1. tetragonal Ag₂HgO₂ (P4₃2₁2, no. 96): r2SCAN ab-plane effective electron mass 1.5 m0, effective electron mass in the c direction 0.64 m0
2. orthorhombic Ta₅W (Cmmm, no. 65): r2SCAN ⟨q_Bader⟩(Ta) 0.18 e, ⟨q_Bader⟩(W) -0.88 e
3. melilite-type Sr₂CoGe₂O₇: r2SCAN+U bulk modulus 85 GPa
4. cubic YScNiIr (F4̄3m, no. 216): r2SCAN ΔHf -0.69 eV/atom
5. hexagonal Nb₄InC₂S (P6̄m2, no. 187): r2SCAN stiffness coefficient c11 305 GPa, stiffness coefficient c12 83.8 GPa, stiffness coefficient c13 138 GPa, stiffness coefficient c33 298 GPa, stiffness coefficient c44 119 GPa
6. monoclinic CsGeSbTe₃ (P2₁/m, no. 11): r2SCAN+rVV10 ⟨q_Bader⟩(Cs) 0.77 e, ⟨q_Bader⟩(Ge) 0.32 e, ⟨q_Bader⟩(Sb) 0.72 e, ⟨q_Bader⟩(Te) -0.60 e
7. tetragonal Sc₂IrZn (P4/mmm, no. 123): r2SCAN absorptive part ε2 of the interband dielectric function averaged from 800 to 2500 nm 29
8. La2MgSn8 (P4/mmm): r2SCAN La 5d electron count per atom (filled states) 2.4, lanthanum 5d band centre (filled states only, Fermi level at zero) -2.85 eV, La 4f electron count per atom (filled states) 0.2, lanthanum 4f band centre (filled states only, Fermi level at zero) -1.26 eV, Sn 5s electron count per atom (filled states) 1.6, tin 5s band centre (filled states only, Fermi level at zero) -6.97 eV
9. tetragonal CaLa₄Mg₅ (P4/mmm, no. 123): r2SCAN bulk modulus 32 GPa
10. Er2CoSi2 (C2/m): r2SCAN EFG tensor eigenvalue Vzz for Co 5.18 ×10²¹ V/m², electric field gradient asymmetry η at the cobalt nucleus 0.80, size of the Co NMR quadrupolar coupling CQ 52.6 MHz, maximum cobalt nuclear quadrupole resonance (NQR) frequency 10.5 MHz
11. trigonal TlAcI (P3̄m1, no. 164): r2SCAN r2SCAN gap without SOC 0.49 eV
12. TlPuBr4 (C2/m): r2SCAN+rVV10 fully spin-polarised energy range at the top of the valence band 1.01 eV, E_CBM(opposite spin) − E_CBM 1.67 eV
13. tetragonal CoNi₁₂Ge₃ (P4/mmm, no. 123): r2SCAN Co 3d electron count per atom (filled states) 7.6, cobalt 3d band centre (filled states only, Fermi level at zero) -3.05 eV, Ni 3d electron count per atom (filled states) 8.9, nickel 3d band centre (filled states only, Fermi level at zero) -2.16 eV, Ge 4s electron count per atom (filled states) 1.5, germanium 4s band centre (filled states only, Fermi level at zero) -9.89 eV
14. orthorhombic MnP₃ (Pnma, no. 62): r2SCAN ⟨q_Bader⟩(Mn) 0.72 e, ⟨q_Bader⟩(P) -0.24 e
15. monoclinic HfVO₄F (C2/m, no. 12): r2SCAN size of the V NMR quadrupolar coupling CQ 6.94 MHz, maximum vanadium nuclear quadrupole resonance (NQR) frequency 1.40 MHz, EFG tensor eigenvalue Vzz for F 6.46 ×10²¹ V/m², electric field gradient asymmetry η at the fluorine nucleus 0.11
16. tetragonal CaAu₄Cd₂ (I4/mmm, no. 139): r2SCAN computed SOC-corrected band gap 0.00 eV
17. tetragonal Ca₂MnIr₄Ge₃ (P4̄m2, no. 115): r2SCAN bulk modulus 145 GPa
18. monoclinic K₂TlCeBr₆ (P2₁/c, no. 14): r2SCAN+U magnetic moment per atom 0.10 μB per atom
19. orthorhombic Y₃SnSe₂ (Immm, no. 71): r2SCAN+rVV10 L* 65, a* 0.00, b* value -2, CIELAB chroma C* 2
20. MgZrZnGa (Pmmm): r2SCAN Zr 4d electron count per atom (filled states) 3.7, zirconium 4d band centre (filled states only, Fermi level at zero) -1.77 eV, Zn 3d electron count per atom (filled states) 9.9, zinc 3d band centre (filled states only, Fermi level at zero) -7.31 eV, Ga 4s electron count per atom (filled states) 1.4, gallium 4s band centre (filled states only, Fermi level at zero) -6.53 eV
21. tetragonal MgPd₂CuH (P4/mmm, no. 123): r2SCAN Pd 4d electron count per atom (filled states) 9.5, palladium 4d band centre (filled states only, Fermi level at zero) -3.49 eV, Cu 3d electron count per atom (filled states) 9.8, copper 3d band centre (filled states only, Fermi level at zero) -3.26 eV, H 1s electron count per atom (filled states) 1.1, hydrogen 1s band centre (filled states only, Fermi level at zero) -8.09 eV
22. tetragonal WNi₂Cu (P4/mmm, no. 123): r2SCAN volume per atom 12.0 Å³ per atom
23. Ca2AuSi (P21/m): r2SCAN ⟨q_Bader⟩(Ca) 1.38 e, ⟨q_Bader⟩(Au) -1.62 e, ⟨q_Bader⟩(Si) -1.15 e
24. tetragonal CaAgCl₄ (I4₁md, no. 109): r2SCAN+rVV10 DOS effective mass md* of the conduction band 9.1 m0, CB effective density of states at room temperature 6.9e+20 cm⁻³, energy offset of the next same-spin conduction band 0.00 eV, absolute energy difference between the majority- and minority-spin conduction band edges 4.08 eV, effective mass of a hole (m*h) 2.7 m0, valence band DOS mass 5.0 m0